Within r2SCAN+rVV10 on r2SCAN geometries, (111) cleavage through a layer of substitutional Cu on Rh sites in Rh (space group Fm-3m) (Cu coverage 4.0 atoms nm⁻² or 1 per 4 primitive 1×1 cells, no net cell charge, cleavage through a 2.19 Å interlayer gap) (remark: not checked against measurements; r2SCAN probably overstates the clean faces' magnetism) is found to have a change in the rigid work of separation per Cu atom (from the pure crystal's) of -0.40 eV, a peak traction (in rigid separation, estimated at r2SCAN's peak opening) of 35.0 GPa and a relative change in the peak traction (from the pure crystal's, estimated at r2SCAN's peak opening) of -5.7 %.